Simulation summary

formula, symmetry, case, method, mean in-plane tensile surface stress [N/m]
V6O13 (013) surface, Fmmm, terminated by half a layer of O over O and O, r2SCAN meta-GGA, 0.4
RbOs2O6, Fd-3m, "(111) surface, ending in half a plane of Os over Rb", r2SCAN meta-GGA, -0.7
AuAg2SiS4 (110) surface, I-42m, terminated by half a layer of Ag over S, r2SCAN meta-GGA, 0.0
Rh3LaB2 (0001) surface, P6/mmm, terminated by half a layer of Rh over LaB2, r2SCAN meta-GGA, -0.8
Pd3B (010) surface, Pnma, terminated by Pd over PdB, r2SCAN meta-GGA, 1.9
AlGd (010) surface, Pbcm, terminated by Gd over Al, r2SCAN meta-GGA, 1.0
Hg2MgSe3 (010) surface, Imm2, terminated by HgSe over MgSe, r2SCAN+rVV10, 0.1
Sn2Cr (010) surface, Fddd, terminated by Sn over Cr2Sn2, r2SCAN meta-GGA, 1.0